Computed values

1. Cd3HgS4 [Pmn2_1], (110) slab, thickness t = 10.8 Å: HSE06 γ_surf 0.30 J/m2
2. L12 TiPd3 [Pm-3m], Li substituting for Pd, 1 in 24: PBEsol+SOC density of states N(E) averaged over approximately EF ± 0.4 eV 0.970 states/eV per atom
3. La2GaAl2Ge [P-6m2]: PBEsol cell volume per atom 23.3 Å3/atom
4. CaF2 [P-62m], neutral F vacancy (4-fold site), 54-atom cell, Ca-rich: PBEsol E_f 0.79 eV
5. Ti2GaC MAX phase [P6_3/mmc], Ta incorporated on the Ti sublattice (Ta_{Ti}), 1 out of 16: PBEsol substitution energy E_sub 0.17 eV
6. CoPt4Zn [P4/mmm], (110) slab, thickness t = 3.9 Å: PBEsol work function Φ 5.41 eV
7. HfZrS3Te [P-3m1], neutral S vacancy (site 2 of 3), 36-atom cell, from the pure elements: r²SCAN+D3(BJ) E_f 4.52 eV
8. YAsSe [Pnma], (010) slab, thickness t = 3.9 Å: HSE12s E_vac − E_VBM 5.61 eV